Computed values

At the DFT (PBEsol) level, a single Cu adatom on one layer of pseudomorphic Ru on Ta(110) (remark: not checked against measurements; the clean slab's structure differs between functionals; the added element's arrangement is assumed) shows an energy barrier for the exchange mechanism with a surface atom of 0.570 eV.

According to DFT (PBEsol), a single Al adatom on Al(111) with Mn in a quarter of its top layer (remark: not checked against measurements; the adatom is metastable, as it's lower once it enters or rearranges the surface; the adatom is partly embedded, or the surface buckles under it; the added element's arrangement is assumed) has an energy barrier for the exchange mechanism with a surface atom of 0.100 eV.